DFT results

| compound | symmetry | method | formation energy [eV per atom] |
|---|---|---|---|
| C₃₂H₃₄ | #2 | r²SCAN+rVV10 | -0.04 |
| BaRu(BO₃)₂ | #148 | r2SCAN | -2.32 |
| ordered BaAu₂Ge₁.₅Si₀.₅ | #115 | r2SCAN | -0.51 |
| Ba2Au7Al | P-4m2 | r2SCAN | -0.53 |
| Zr₂NiPdCu₂In₂ | #115 | r2SCAN | -0.46 |
| V₂MoPd₉ | #123 | r2SCAN | -0.18 |
| NaGdCu₆O₈ | #200 | r²SCAN+U | -1.35 |
| La₂PtBr₂ | #166 | r²SCAN+rVV10 | -1.73 |
| Zr₆NiRu₅ | #71 | r2SCAN | -0.64 |
| Cs₂Tl₃Cl₅ | #12 | r²SCAN+rVV10 | -1.61 |
| NASICON-type magnesium titanium phosphate | - | r2SCAN | -2.80 |
| Hf2TiAlN | P4/mmm | r2SCAN | -0.95 |